Simulation summary

silicon cluster Si(SiH3)F2-H: Si-H cleavage by acid hydrolysis with aqueous H3O⁺, 3 additional explicit water molecules, 1 M etchant, associative mechanism; DLPNO-CCSD(T)/CBS//B3LYP-D4 plus ωB97M-V/SMD solvation (remark: this method missed its lab check; probably too high, as the hydronium must stay beside the bond); ΔG‡ at 25 °C (maximum rise in G from the reactants or any prior minimum) 113.7 kJ/mol; common logarithm of the transition-state theory (TST) rate per bond per second in 1 molar etchant at 25 °C -7.1
Rh interstitial in a-Y2Si2O7, net charge 0, mean of the cells; PBEsol on r2SCAN geometries (remark: not checked against measurements; a learned potential made the glass; a lower path may be missing); barrier for 10 Å migration out of its deepest site 1.41 eV
amorphous form of InGaZnO4, O atom (bonded to 1 In, 2 Ga and 1 Zn; 2.99 Å from the defect) at an O vacancy holding one H (charge -1; as H on metal; the missing O was bonded to 1 In, 1 Ga and 1 Zn; nearest metals Ga at 1.7 Å, Zn at 1.7 Å, In at 2.4 Å, Ga at 2.6 Å and In at 2.9 Å); DFT (r2SCAN) (remark: such values missed their lab check; a learned potential made the glass; it may ionize in a larger cell; metals trap two of the electrons, and in HSE06 such forms are almost never as stable as charge +1); ¹⁷O QCC (C_Q) 2.37 MHz; EFG asymmetry parameter η 0.84
clean Mo(110) surface, band of the C-H stretch of CH bonded to two C and Mo (one mode per cell) at the reacting site after the step RuCp2 → Ru(C5H5)* + C5H5*, computational cell 1.1 nm² in area; DFT-PBEsol (remark: the product may have lower forms); average length of the bonds undergoing the stretching vibration 1.092 angstrom
cubic BAs, nearest-neighbor C_{As}–C_{As} pair, charge 0, Cs symmetry, local vibrational mode: the 4th highest of 12 found about its light atoms; DFT (r2SCAN) (remark: the structure may be metastable in r2SCAN; a nearby empty level may soften the modes too much; further local modes may be missing; may lie within the host's longitudinal optical band); harmonic frequency 752 1/cm
a Si vacancy with added 2 H near the interface of SiO2 on the polar faces of 4H-SiC, 0.7 Å into the 4H-SiC from interface 1, the Si face, (0001), of 4H-SiC against SiO2; DFT (r2SCAN) (remark: one site in one model; the defect moves or rebonds away from this site; includes a wider rearrangement of the stack; not checked against measurements); passivation energy (negative if exothermic) relative to molecular H2, for E_F at the 4H-SiC mid-gap -2.73 eV
rutile TiO2 with 1 Gd for Ti and 1 Ta for Ti in 16 formula units, lowest arrangement found, stress-free, space group Cm, the ideal rutile cell's axes a ≤ b; DFT-PBEsol (remark: not checked against measurements; the rutile cell can't hold a distortion that may lower it; functionals disagree on how polar it is; the cell is polar, so this may be a frozen ferroelectric's response; undoped rutile TiO2 comes out much too soft; includes local shifts around the defects); formal-charge ionic polarization 14.3 μC cm⁻²
cleavage of the Si-H bond of SiH(GeH3)2-H (a cluster model of SiGe) by HF2⁻ with NH4⁺ in aqueous solution, associative mechanism, 3 additional explicit waters, preformed etchant complex at 1 mol/L; B3LYP-D4/C-PCM (remark: this method missed its lab check); increase in Gibbs energy at 25 °C across the pair of points setting the barrier in ωB97M-V 99.2 kJ/mol